Compound, Symmetry, System, Functional, Formation energy per atom [eV/atom], measured
monoclinic Sr₂Ge₅N₈, "Cc, No. 9", -, GGA-PBEsol, -0.48, -
tetragonal Ta₃V₇O₂₅ (tantalum vanadium oxide), "P4/n, No. 85", -, r²SCAN, -2.66, -
cubic intermetallic CaLaPb₆, "Fm3̄m, No. 225", -, r²SCAN, -0.47, -
orthorhombic manganese dioxide (MnO₂), "Pnma, No. 62", -, r²SCAN+U, -1.80, "MnO2 (pyrolusite, β, P42/mnm): formation enthalpy -520.03 kJ/mol"
tetragonal La₂EuO₂ (lanthanum europium oxide), "I4/mmm, No. 139", -, r²SCAN, -2.42, -
tetragonal SrLa₂Ni₂B₂ON₂, "I4/mmm, No. 139", -, r²SCAN+rVV10, -1.44, -
orthorhombic Ni₃GeSb, "Pnma, No. 62", -, r²SCAN, -0.22, -
Co5Pt4Ga3, C2/m, -, r²SCAN, -0.28, -
Zn2Al2Se5, P21, -, HSEsol, -0.93, -
monoclinic (N₂)(N₂O₄), "P2₁/c, No. 14", -, r²SCAN+rVV10, -0.17, -
rhombohedral Mn₂Si₃O(PO₄)₆, "R3̄, No. 148", -, r²SCAN+U, -2.50, -
hexagonal boron oxide (B₂O₃), "P6̄, No. 174", -, r²SCANh, -2.52, "B2O3 (hexagonal, P3121): formation enthalpy -1272.8 kJ/mol (298 K)"
CuGeAsTe, R3m, -, r²SCAN+rVV10, -0.04, -
trigonal CaIr₂O₆ (calcium iridium oxide), "P3̄1m, No. 162", -, r²SCAN, -1.40, -
monoclinic ordered CaGa₁.₇₅Al₀.₂₅O₄, "Pm, No. 6", -, r²SCAN, -2.55, -
orthorhombic ZnAl₂P₂S, "Imm2, No. 44", -, r²SCAN, -0.82, -
cubic SbB₃O₆, "P2₁3, No. 198", -, r²SCAN, -2.22, -
RuNbO4, P-421m, -, r²SCAN, -2.14, -
Y3Rh4, R-3, -, r²SCAN, -0.75, -
(As2H4)(H2S)6(As4S4)4, P1, -, r²SCAN+rVV10, -0.13, -
trigonal La₃Ge₂C₁₂, "P3̄m1, No. 164", no spin, r²SCAN+D4, -0.28, -
trigonal Bi₂Ge₂S₅, "P3̄m1, No. 164", -, r²SCAN+rVV10, -0.30, -
tetragonal BaBeO₂ (barium beryllium oxide), "I4̄2d, No. 122", -, r²SCAN, -2.71, -
triclinic BaCHF₂, "P1̄, No. 2", -, r²SCAN+rVV10, -2.56, -
monoclinic BiScSnO₆ (bismuth scandium tin oxide), "P2/c, No. 13", -, r²SCAN+rVV10, -2.11, -
monoclinic Cs₂Sc₃O₂N₂, "P2₁/m, No. 11", -, r²SCAN, -2.24, -
tetragonal ordered Mg₀.₅Cd₀.₅GeAs₂, "I4̄, No. 82", -, r²SCAN+rVV10, -0.24, -
CaYGe2, C2/m, -, r²SCAN, -0.82, -
RbTlCa6Nb16O32, P2, -, r²SCAN, -2.79, -
orthorhombic Mg₇Zn₈AlOF₃₁, "Cmm2, No. 35", -, r²SCAN+rVV10, -3.22, -
monoclinic Mg₂PtSn₂O₈ (magnesium platinum tin oxide), "C2/m, No. 12", -, HSE06, -1.74, -
trigonal Ti₂Sn₂N (titanium tin nitride), "P3̄m1, No. 164", -, r²SCAN, -0.79, -